Se-for-anion substituted Pca21 HfO2, 1.56% of the anion sites, zero external stress, Hf32O63Se periodic cell, one domain, index 1 for the long axis and 3 for the polar axis, pointing along P relative to fluorite
functional: DFT-PBEsol
remark: not checked against measurements
elastic tensor component C44: 85 GPa
elastic tensor component C55: 89 GPa
elastic tensor component C66: 127 GPa

polar Pca2₁ phase of HfO2 with 6.25 cat.% Sr and 12.5 cat.% Ta, σ = 0, Hf26Ta4Sr2O64 SQS (one configuration), monodomain, direction 1 = longest axis, direction 3 = +P defined from the fluorite structure
functional: r2SCAN+rVV10
remark: not checked against measurements
elastic tensor component C44: 88 GPa
elastic tensor component C55: 81 GPa
elastic tensor component C66: 120 GPa

polar orthorhombic (Pca21) Hf0.5Zr0.5O2 with Al on 3.12% of the cation sites, Gd on 3.12% of the cation sites and compensating vacancies on 1.56% of the O sites, stress-free, one quasi-random Hf15Zr15AlGdO63 cell, single domain, axis 1 the long one and 3 along the polarization as counted from fluorite
functional: DFT-PBEsol
remark: not checked against measurements
elastic tensor component C44: 77 GPa
elastic tensor component C55: 73 GPa
elastic tensor component C66: 110 GPa